Calculated properties

OsSi (Pm-3m), free-standing 0.73 nm thick (100) film, 5 atomic layers, both faces Si-terminated, 300 K, current along [010]; PBEsol + non-self-consistent spin-orbit coupling on rescaled r2SCAN geometries (remark: not checked against measurements; a lower magnetic state may have been missed; functionals differ widely on its moments); ballistic conductance per unit width: 8.33 G₀/nm; area-specific ballistic conductance G_bal/A: 0.879 ×10¹⁵ S/m²; specific ballistic conductance (G/A) divided by its bulk value: 2.48; CRTA conductivity divided by the bulk value at identical τ: 0.940
intermetallic Pd₂Al₃ (P-3m1, no. 164), substrate-free layer, 1.03 nm thick, parallel to the (0001) plane, 10-atomic-layer slab, both surfaces Al-terminated, unrelaxed spacing of 1.02 Å to the subsurface Pd layer, T = 300 K, transport along [11-20]; RPBE on rescaled r2SCAN geometries (remark: not checked against measurements); ballistic conductance per unit width: 6.94 G₀/nm; area-specific ballistic conductance G_bal/A: 0.514 ×10¹⁵ S/m²; specific ballistic conductance (G/A) divided by its bulk value: 0.942; CRTA conductivity divided by the bulk value at identical τ: 0.990
intermetallic ScAl (Pm-3m, no. 221), substrate-free layer, 0.68 nm thick, parallel to the (111) plane, thickness 7 atomic layers, two Al-terminated surfaces, T = 300 K, I ∥ [1-21]; r²SCAN (remark: not checked against measurements); Sharvin conductance per width G_Sh/W at a Fermi-level offset of -0.2 eV: 3.77 G₀/nm; Sharvin conductance per width G_Sh/W at a Fermi-level offset of -0.1 eV: 2.31 G₀/nm; Sharvin conductance per width G_Sh/W at a Fermi-level offset of +0.1 eV: 3.34 G₀/nm; Sharvin conductance per width G_Sh/W at a Fermi-level offset of +0.2 eV: 2.60 G₀/nm
palladium monosilicide (Pnma, no. 62), substrate-free layer, 1.23 nm thick, parallel to the (001) plane, 16-atomic-layer slab, both surfaces Si-terminated, unrelaxed spacing of 0.73 Å to the subsurface Pd layer, T = 300 K, transport along [010]; PBEsol on rescaled r2SCAN geometries (remark: not checked against measurements); Sharvin conductance per width G_Sh/W at a Fermi-level offset of -0.2 eV: 8.08 G₀/nm; Sharvin conductance per width G_Sh/W at a Fermi-level offset of -0.1 eV: 8.29 G₀/nm; Sharvin conductance per width G_Sh/W at a Fermi-level offset of +0.1 eV: 9.07 G₀/nm; Sharvin conductance per width G_Sh/W at a Fermi-level offset of +0.2 eV: 7.89 G₀/nm
iridium monosilicide (Pnma, no. 62), substrate-free layer, 1.25 nm thick, parallel to the (101) plane, 18-atomic-layer slab, both surfaces Ir-terminated, unrelaxed spacing of 0.21 Å to the subsurface Si layer, T = 300 K, transport along [10-1]; r²SCAN (remark: not checked against measurements; magnetic here, unlike the bulk, perhaps spuriously; functionals differ widely on its moments); Sharvin conductance per width G_Sh/W at a Fermi-level offset of -0.2 eV: 5.90 G₀/nm; Sharvin conductance per width G_Sh/W at a Fermi-level offset of -0.1 eV: 5.06 G₀/nm; Sharvin conductance per width G_Sh/W at a Fermi-level offset of +0.1 eV: 2.97 G₀/nm; Sharvin conductance per width G_Sh/W at a Fermi-level offset of +0.2 eV: 2.98 G₀/nm
Pt2Si (I4/mmm), free-standing 0.33 nm thick (101) film, 3 atomic layers, both faces Pt-terminated and cut 0.82 Å above the next Si layer, 300 K, current along [010]; RPBE on rescaled r2SCAN geometries (remark: not checked against measurements); Sharvin conductance per width G_Sh/W at a Fermi-level offset of -0.2 eV: 4.54 G₀/nm; Sharvin conductance per width G_Sh/W at a Fermi-level offset of -0.1 eV: 4.66 G₀/nm; Sharvin conductance per width G_Sh/W at a Fermi-level offset of +0.1 eV: 3.20 G₀/nm; Sharvin conductance per width G_Sh/W at a Fermi-level offset of +0.2 eV: 2.56 G₀/nm
titanium disilicide (Fddd, no. 70), substrate-free layer, 1.24 nm thick, parallel to the (010) plane, a < b < c, 18 atomic layers thick, both surfaces Si-terminated and cut 0.72 Å above the next Ti layer, ordered N adlayer of 4.9 atoms/nm² on the top surface, transport along [10-1] at 300 K; r²SCAN (remark: not checked against measurements; partly reconstructed from the ideal cut); ballistic conductance per unit width: 5.57 G₀/nm; area-specific ballistic conductance G_bal/A: 0.350 ×10¹⁵ S/m²; specific ballistic conductance (G/A) divided by its bulk value: 0.600; CRTA conductivity divided by the bulk value at identical τ: 0.439; fraction of the adsorbate-free film's ballistic conductance along the same lattice direction: 0.757
HfN (Fm-3m), free-standing 2.25 nm thick (100) film, 10 atomic layers, 300 K, current along [011]; RPBE on rescaled r2SCAN geometries (remark: not checked against measurements); Sharvin conductance per width G_Sh/W at a Fermi-level offset of -0.2 eV: 28.2 G₀/nm; Sharvin conductance per width G_Sh/W at a Fermi-level offset of -0.1 eV: 28.6 G₀/nm; Sharvin conductance per width G_Sh/W at a Fermi-level offset of +0.1 eV: 30.5 G₀/nm; Sharvin conductance per width G_Sh/W at a Fermi-level offset of +0.2 eV: 30.2 G₀/nm
intermetallic OsAl (Pm-3m, no. 221), substrate-free layer, 1.91 nm thick, parallel to the (110) plane, conduction along [1-10] at 300 K, 9 atomic planes thick; r²SCAN (remark: not checked against measurements); Sharvin conductance per width G_Sh/W at a Fermi-level offset of -0.2 eV: 25.0 G₀/nm; Sharvin conductance per width G_Sh/W at a Fermi-level offset of -0.1 eV: 24.7 G₀/nm; Sharvin conductance per width G_Sh/W at a Fermi-level offset of +0.1 eV: 22.5 G₀/nm; Sharvin conductance per width G_Sh/W at a Fermi-level offset of +0.2 eV: 21.1 G₀/nm
cobalt (Fm-3m, no. 225), substrate-free layer, 1.84 nm thick, parallel to the (110) plane, conduction along [001] at 300 K, 15 atomic planes thick; RPBE on rescaled PBEsol geometries (remark: not checked against measurements; a lower magnetic state may have been missed); ballistic conductance per unit width: 32.5 G₀/nm; area-specific ballistic conductance G_bal/A: 1.34 ×10¹⁵ S/m²; specific ballistic conductance (G/A) divided by its bulk value: 0.812; CRTA conductivity divided by the bulk value at identical τ: 0.735; G↑/(G↑ + G↓) in the ballistic limit (↑ = majority spin): 32 %
intermetallic Cu₂Al₃ (P-3m1, no. 164), substrate-free layer, 1.43 nm thick, parallel to the (11-20) plane, conduction along [0001] at 300 K, 7 atomic planes thick; PBEsol on rescaled r2SCAN geometries (remark: not checked against measurements); Sharvin conductance per width G_Sh/W at a Fermi-level offset of -0.2 eV: 10.0 G₀/nm; Sharvin conductance per width G_Sh/W at a Fermi-level offset of -0.1 eV: 9.90 G₀/nm; Sharvin conductance per width G_Sh/W at a Fermi-level offset of +0.1 eV: 8.64 G₀/nm; Sharvin conductance per width G_Sh/W at a Fermi-level offset of +0.2 eV: 8.48 G₀/nm
Al3Zr (I4/mmm), free-standing 2 nm thick (101) film, D023 structure, 41 atomic layers, both faces Al-terminated and cut 0.49 Å above the next Al layer, 300 K, current along [1-1-1]; PBEsol + non-self-consistent spin-orbit coupling on rescaled r2SCAN geometries (remark: not checked against measurements); ballistic conductance per unit width: 5.67 G₀/nm; area-specific ballistic conductance G_bal/A: 0.221 ×10¹⁵ S/m²; specific ballistic conductance (G/A) divided by its bulk value: 0.701; CRTA conductivity divided by the bulk value at identical τ: 0.289
rhodium (Fm-3m, no. 225), substrate-free layer, 2.96 nm thick, parallel to the (110) plane, conduction along [001] at 300 K, 22 atomic planes thick; PBEsol on rescaled r2SCAN geometries (remark: not checked against measurements; functionals differ widely on its moments); ballistic conductance per unit width: 57.9 G₀/nm; area-specific ballistic conductance G_bal/A: 1.53 ×10¹⁵ S/m²; specific ballistic conductance (G/A) divided by its bulk value: 0.638; CRTA conductivity divided by the bulk value at identical τ: 0.416
gold (Fm-3m, no. 225), substrate-free layer, 1.19 nm thick, parallel to the (111) plane, 5 atomic layers thick, top surface covered by an ordered oxygen overlayer at 6.8 atoms nm⁻², T = 300 K, current ∥ [10-1]; r²SCAN (remark: not checked against measurements; partly reconstructed from the ideal cut; the adsorbed layer is unstable against desorbing as molecules); Sharvin conductance per width G_Sh/W at a Fermi-level offset of -0.2 eV: 9.34 G₀/nm; Sharvin conductance per width G_Sh/W at a Fermi-level offset of -0.1 eV: 9.12 G₀/nm; Sharvin conductance per width G_Sh/W at a Fermi-level offset of +0.1 eV: 9.03 G₀/nm; Sharvin conductance per width G_Sh/W at a Fermi-level offset of +0.2 eV: 8.75 G₀/nm
purple plague (Fm-3m, no. 225), substrate-free layer, 0.42 nm thick, parallel to the (110) plane, conduction along [001] at 300 K, 2 atomic planes thick; PBEsol on rescaled r2SCAN geometries (remark: not checked against measurements); Sharvin conductance per width G_Sh/W at a Fermi-level offset of -0.2 eV: 4.08 G₀/nm; Sharvin conductance per width G_Sh/W at a Fermi-level offset of -0.1 eV: 3.80 G₀/nm; Sharvin conductance per width G_Sh/W at a Fermi-level offset of +0.1 eV: 3.87 G₀/nm; Sharvin conductance per width G_Sh/W at a Fermi-level offset of +0.2 eV: 4.26 G₀/nm
nickel (Fm-3m, no. 225), substrate-free layer, 0.49 nm thick, parallel to the (110) plane, conduction along [1-10] at 300 K, 4 atomic planes thick; RPBE on rescaled PBEsol geometries (remark: not checked against measurements); Sharvin conductance per width G_Sh/W at a Fermi-level offset of -0.2 eV: 10.3 G₀/nm; Sharvin conductance per width G_Sh/W at a Fermi-level offset of -0.1 eV: 9.91 G₀/nm; Sharvin conductance per width G_Sh/W at a Fermi-level offset of +0.1 eV: 10.4 G₀/nm; Sharvin conductance per width G_Sh/W at a Fermi-level offset of +0.2 eV: 11.4 G₀/nm
tungsten disilicide (I4/mmm, no. 139), substrate-free layer, 3.12 nm thick, parallel to the (001) plane, 24-atomic-layer slab, both surfaces Si-terminated, unrelaxed spacing of 1.29 Å to the subsurface W layer, T = 300 K, transport along [010]; RPBE on rescaled r2SCAN geometries (remark: not checked against measurements); Sharvin conductance per width G_Sh/W at a Fermi-level offset of -0.2 eV: 11.9 G₀/nm; Sharvin conductance per width G_Sh/W at a Fermi-level offset of -0.1 eV: 9.88 G₀/nm; Sharvin conductance per width G_Sh/W at a Fermi-level offset of +0.1 eV: 9.08 G₀/nm; Sharvin conductance per width G_Sh/W at a Fermi-level offset of +0.2 eV: 10.8 G₀/nm
ditungsten nitride (I4₁/amd, no. 141), substrate-free layer, 0.75 nm thick, parallel to the (101) plane, T = 300 K, J ∥ [1-1-1], thickness 12 atomic layers, W outermost on both faces, cuts 0.94 Å above the N/W layer beneath; r²SCAN (remark: not checked against measurements; magnetic here, unlike the bulk, perhaps spuriously; functionals differ widely on its moments; another spin state competes); Sharvin conductance per width G_Sh/W at a Fermi-level offset of -0.2 eV: 3.60 G₀/nm; Sharvin conductance per width G_Sh/W at a Fermi-level offset of -0.1 eV: 3.84 G₀/nm; Sharvin conductance per width G_Sh/W at a Fermi-level offset of +0.1 eV: 3.75 G₀/nm; Sharvin conductance per width G_Sh/W at a Fermi-level offset of +0.2 eV: 4.11 G₀/nm
trimolybdenum silicide (Pm-3n, no. 223), substrate-free layer, 0.18 nm thick, parallel to the (100) plane, 1-layer slab, Mo/Si termination on both surfaces, 300 K, transport along the higher-conductance in-plane ⟨100⟩ direction; PBEsol + non-self-consistent spin-orbit coupling on rescaled r2SCAN geometries (remark: not checked against measurements; partly reconstructed from the ideal cut; functionals differ widely on its moments; very sensitive to the Fermi level); ballistic conductance per unit width: 1.09 G₀/nm; area-specific ballistic conductance G_bal/A: 0.465 ×10¹⁵ S/m²; specific ballistic conductance (G/A) divided by its bulk value: 0.577; CRTA conductivity divided by the bulk value at identical τ: 0.507
intermetallic Al₂Sc (Fd-3m, no. 227), substrate-free layer, 0.5 nm thick, parallel to the (100) plane, Al-terminated 5-layer film (both faces), at 300 K, current along the more conducting of the in-plane <110> axes; RPBE on rescaled r2SCAN geometries (remark: not checked against measurements); Sharvin conductance per width G_Sh/W at a Fermi-level offset of -0.2 eV: 3.80 G₀/nm; Sharvin conductance per width G_Sh/W at a Fermi-level offset of -0.1 eV: 3.68 G₀/nm; Sharvin conductance per width G_Sh/W at a Fermi-level offset of +0.1 eV: 2.85 G₀/nm; Sharvin conductance per width G_Sh/W at a Fermi-level offset of +0.2 eV: 2.78 G₀/nm
tantalum carbide (Fm-3m, no. 225), substrate-free layer, 0.67 nm thick, parallel to the (100) plane, conduction along [011] at 300 K, 3 atomic planes thick; PBEsol + non-self-consistent spin-orbit coupling on rescaled r2SCAN geometries (remark: not checked against measurements); Sharvin conductance per width G_Sh/W at a Fermi-level offset of -0.2 eV: 6.96 G₀/nm; Sharvin conductance per width G_Sh/W at a Fermi-level offset of -0.1 eV: 8.00 G₀/nm; Sharvin conductance per width G_Sh/W at a Fermi-level offset of +0.1 eV: 8.72 G₀/nm; Sharvin conductance per width G_Sh/W at a Fermi-level offset of +0.2 eV: 8.96 G₀/nm
zirconium disilicide (Cmcm, no. 63), substrate-free layer, 1.1 nm thick, parallel to the (001) plane, conduction along [100] at 300 K, 6 atomic planes thick; r²SCAN (remark: not checked against measurements); Sharvin conductance per width G_Sh/W at a Fermi-level offset of -0.2 eV: 5.97 G₀/nm; Sharvin conductance per width G_Sh/W at a Fermi-level offset of -0.1 eV: 5.46 G₀/nm; Sharvin conductance per width G_Sh/W at a Fermi-level offset of +0.1 eV: 5.02 G₀/nm; Sharvin conductance per width G_Sh/W at a Fermi-level offset of +0.2 eV: 4.46 G₀/nm
Ag (Fm-3m), free-standing 1.19 nm thick (111) film, 5 atomic layers, with 6.9 H atoms/nm² adsorbed in an ordered layer on the top face, 300 K, current along [10-1]; r²SCAN (remark: not checked against measurements; the adsorbed layer is unstable against desorbing as molecules); Sharvin conductance per width G_Sh/W at a Fermi-level offset of -0.2 eV: 9.16 G₀/nm; Sharvin conductance per width G_Sh/W at a Fermi-level offset of -0.1 eV: 8.64 G₀/nm; Sharvin conductance per width G_Sh/W at a Fermi-level offset of +0.1 eV: 8.61 G₀/nm; Sharvin conductance per width G_Sh/W at a Fermi-level offset of +0.2 eV: 8.79 G₀/nm
triniobium aluminide (Pm-3n, no. 223), substrate-free layer, 0.98 nm thick, parallel to the (100) plane, 7-layer slab, Al/Nb-terminated on both sides, transport along the lower-conductivity in-plane <100> direction at 300 K; PBEsol + non-self-consistent spin-orbit coupling on rescaled r2SCAN geometries (remark: not checked against measurements; functionals differ widely on its moments); ballistic conductance per unit width: 6.07 G₀/nm; area-specific ballistic conductance G_bal/A: 0.486 ×10¹⁵ S/m²; specific ballistic conductance (G/A) divided by its bulk value: 0.537; CRTA conductivity divided by the bulk value at identical τ: 0.370
intermetallic Ni₂Al₃ (P-3m1, no. 164), substrate-free layer, 1.4 nm thick, parallel to the (11-20) plane, conduction along [0001] at 300 K, 7 atomic planes thick; RPBE on rescaled r2SCAN geometries (remark: not checked against measurements); Sharvin conductance per width G_Sh/W at a Fermi-level offset of -0.2 eV: 10.6 G₀/nm; Sharvin conductance per width G_Sh/W at a Fermi-level offset of -0.1 eV: 10.2 G₀/nm; Sharvin conductance per width G_Sh/W at a Fermi-level offset of +0.1 eV: 9.65 G₀/nm; Sharvin conductance per width G_Sh/W at a Fermi-level offset of +0.2 eV: 9.59 G₀/nm
TaAs (I41md), free-standing 0.59 nm thick (001) film, 4 atomic layers, unlike faces with the top one Ta-terminated, with 8.4 N atoms/nm² adsorbed in an ordered layer on the top face, 300 K, current along the less conductive in-plane <100> axis; PBEsol on rescaled r2SCAN geometries (remark: not checked against measurements); ballistic conductance per unit width: 4.83 G₀/nm; area-specific ballistic conductance G_bal/A: 0.643 ×10¹⁵ S/m²; specific ballistic conductance (G/A) divided by its bulk value: 15.9; CRTA conductivity divided by the bulk value at identical τ: 8.40; fraction of the adsorbate-free film's ballistic conductance along the same lattice direction: 1.01
osmium (P6₃/mmc, no. 194), substrate-free layer, 1.08 nm thick, parallel to the (0001) plane, 5 atomic layers thick, top surface covered by an ordered fluorine overlayer at 7.7 atoms nm⁻², T = 300 K, current ∥ [1-100]; RPBE on rescaled r2SCAN geometries (remark: not checked against measurements); Sharvin conductance per width G_Sh/W at a Fermi-level offset of -0.2 eV: 16.6 G₀/nm; Sharvin conductance per width G_Sh/W at a Fermi-level offset of -0.1 eV: 17.3 G₀/nm; Sharvin conductance per width G_Sh/W at a Fermi-level offset of +0.1 eV: 18.3 G₀/nm; Sharvin conductance per width G_Sh/W at a Fermi-level offset of +0.2 eV: 18.8 G₀/nm